Tin at the gallium position in tetragonal Fe2CoGa [P4/mmm, tetragonal] (sublattice concentration 1/8) was studied in PET-OMat-S (machine-learned potential), where its substitution energy equals 0.90 eV.
Within HSE06, a neutral Pt vacancy (3-fold site) in Pt2S3 [R-3m] (40-atom cell) is found to have a density of states within about 0.4 eV of the Fermi level of 0.182 states/eV per atom.
Within HSE06, the (110) surface of CoNi4 [I4/m] (7.8 Å film) (remark: doubtful: it includes the strain energy of another functional's geometry) is found to have a surface energy of 2.06 J/m2.
hexagonal MgZnIn (11-20) [P-6m2, hexagonal] (film thickness 11.6 Å) was studied in HSE06, where its density of states within about 0.2 eV of the Fermi level equals 0.353 states/eV per atom.
Within PBEsol, a neutral Ta-on-Zn antisite in Ti2TaZn6 [P6/mmm] (27-atom cell, from the pure elements) is found to have a formation energy of 1.52 eV.
Lu substituting for Te (3-fold site) in beta-As2Te3 [R-3m] (1 in 21) was studied in rVV10, where its substitution energy equals -1.18 eV.
Within rev-vdW-DF2, an ultrathin sheet of monoclinic ordered WS1.5Te0.5 [P2/m, monoclinic] (1 ML) (remark: doubtful) is found to have an ionization potential of 4.83 eV.
Scandium at the copper position in cubic Cu3AsS4 [P-43m, cubic] (sublattice concentration 1/12) was studied in PET-OMat-S (machine-learned potential), where its substitution energy equals -2.85 eV.
In the lab, PtAs2 (Pa-3) shows a band gap of 0.8 eV (thermal gap). Within HSE06, cubic PtAs2 [Pa-3, cubic] is found to have a calculated band gap of 0.68 eV.
monoclinic In3GaAl2N6 [C2, monoclinic] was studied in r²SCAN, where its electron effective mass equals 0.16 m_e.
A neutral H interstitial in Sc4Sb3Se [Cmmm] (32-atom cell) was studied in r²SCAN, where its largest shift of a host atom equals 0.269 Å.
cubic TiTcCoSn [F-43m, cubic] was studied in r²SCAN, where its lattice constant a equals 6.182 Å, its density equals 9.092 g/cm³, its mean distance to the nearest neighbour equals 2.677 Å and its shortest distance between two atoms equals 2.677 Å.